LuScSi2O7 (C2)
functional: r2SCAN
remark: doubtful: it includes the strain energy of another functional's geometry
energy of mixing from Sc2Si2O7 and Lu2Si2O7 in the C2/m structure: 0.179 meV/atom